Simulation summary

compound  case  functional  remark  mean length of the stretching bonds [Å]
amorphous SiO2 surface with 4.1 OH groups per nm²  band of the C-C stretch of CH bonded to two C and Ru (the higher in wavenumber of 2 such; 2 modes per cell) at the reacting site before the step O-H* + O-Ru(C5H5)* → (O)2Ru* + CpH (earlier: RuCp2 binds at O-H and loses Cp as CpH), 1.5 nm² cell  rev-vdW-DF2  one small patch, and a learned potential made the glass  1.441